First-principles data

HSE06 on r2SCAN geometries gives an O atom (bonded to 2 In and 1 Ga; to 3 In without the defect; 3.13 Å from the defect) at an O vacancy holding two H (charge 0; as two H on metals; the missing O was bonded to 2 In and 1 Ga; nearest metals Ga at 1.9 Å, In at 2.0 Å, In at 2.1 Å, In at 3.4 Å and In at 3.8 Å) in amorphous indium-gallium oxide (2:1 In:Ga) (remark: such values missed their lab check; a learned potential made the glass; the structure isn't a minimum in HSE06; includes a lasting rearrangement of the glass) a ¹⁷O quadrupolar coupling constant C_Q of 4.12 MHz.

r2SCAN meta-GGA gives an O atom (bonded to 3 Ga at 1.89 to 2.04 Å) in amorphous gallium-zinc oxide (5:1 Ga:Zn) (defect-free, quenched sample 7) (remark: such values missed their lab check; a learned potential made the glass) a ¹⁷O quadrupolar coupling constant C_Q of 6.21 MHz and a η_Q of 0.46.